Computed values

- HfNi2Si2 [I4/mmm], -1.5% uniaxial strain along [100]: LAK density of states within about 0.2 eV of the Fermi level 0.514 states/eV per atom
- RhSn [P213], at a pressure of 3 GPa: DFT-PBEsol density of states within about 0.2 eV of the Fermi level 0.277 states/eV per atom
- Pb2Si7C [R3m]: DFT-HSE06 density of states within about 0.2 eV of the Fermi level 0.124 states/eV per atom
- Nb6CuAsP [P-6], ε_biax = -1.2% in the (0001) plane: DFT-PBEsol density of states within about 0.2 eV of the Fermi level 0.842 states/eV per atom, energy relative to the unstrained cell 3.485 meV/atom, mean in-plane stress, positive in tension -3.064 GPa
- A15 V3Si [Pm-3n], +1.5% uniaxial strain along [111], other dimensions held: vdW-DF2 density of states within about 0.2 eV of the Fermi level 1.640 states/eV per atom, energy relative to the unstrained cell 1.819 meV/atom, uniaxial stress, positive in tension 3.395 GPa
- HfReS2Se2 [P-3m1]: DFT (LDA) density of states within about 0.2 eV of the Fermi level 0.816 states/eV per atom, spin polarisation near the Fermi level 35.37 %, largest spin moment on one atom 0.481 μB
- TiTaCu5Pt [Pmm2], ε_biax = -1.2% in the (001) plane: DFT-HSE06 density of states within about 0.2 eV of the Fermi level 0.501 states/eV per atom
- Co4NiAl3 [P4mm], +1.12% shear deformation between [001] and [100]: TM density of states within about 0.2 eV of the Fermi level 0.403 states/eV per atom, spin polarisation near the Fermi level 0.52 %, largest spin moment on one atom 1.831 μB
- Mo5Pd [P4/mmm], lattice fixed to that of Ta5Pd: DFT-r2SCAN density of states within about 0.2 eV of the Fermi level 1.151 states/eV per atom
- InAg2Sn4 [C2/m], on the lattice of PdAg2Sn4: DFT-PBEsol density of states within about 0.2 eV of the Fermi level 0.395 states/eV per atom
- Fe2Co2Al3Si [P4/mmm], +2% axial strain along [001] at fixed cross-section: DFT-PBEsol density of states within about 0.2 eV of the Fermi level 0.828 states/eV per atom, spin polarisation near the Fermi level -32.07 %, largest spin moment on one atom 0.453 μB, energy relative to the unstrained cell 4.401 meV/atom, uniaxial stress, positive in tension 6.137 GPa
- Ba2TcSe4 [I4/mmm], ε_biax = +1.2% in the (100) plane: vdW-DF-cx density of states within about 0.2 eV of the Fermi level 0.630 states/eV per atom
- Sr2Cu2SiGe5 [Amm2]: DFT-r2SCAN density of states within about 0.2 eV of the Fermi level 0.194 states/eV per atom
- Lu6PdIn2 [P-62m], lattice fixed to that of Y6PdIn2: WC density of states within about 0.2 eV of the Fermi level 1.284 states/eV per atom
- Ti4InPbN2 [P-6m2], ε_biax = -3.6% in the (0001) plane: r²SCAN-L density of states within about 0.2 eV of the Fermi level 0.570 states/eV per atom, energy relative to the unstrained cell 18.75 meV/atom, mean in-plane stress, positive in tension -6.133 GPa
- La2Mo2C3 [C2/m]: DFT-PBEsol density of states within about 0.2 eV of the Fermi level 0.390 states/eV per atom